{"formula": "fluorinated monoclinic HfO2(-111), with 18.3 F per nm², after 4.6 exchanges per nm² of O for 2 F", "case": "one impact of a neutral 50 eV Ar atom, incident along the normal, on a line that passes 0.85 Å from F 2.1 Å below the top and 1.61 Å from Hf 2.9 Å below the top, slab at 0 K", "xc": "r2SCAN molecular dynamics", "remark": "not checked against measurements; one trajectory, not a mean", "N_broken, slab bonds still broken between remaining atoms after relaxing": 3, "number of bonds formed in the slab between the remaining atoms after relaxation": 3}
{"formula": "isolated graphene monolayer", "case": "one impact of a neutral 50 eV Ar atom, incident at 75° from the normal, on a line that passes 1.77 Å from C at the top and 1.39 Å from C at the top, slab at 0 K", "xc": "r2SCAN molecular dynamics", "remark": "not checked against measurements; one trajectory, not a mean", "final number of broken substrate bonds": 0.00}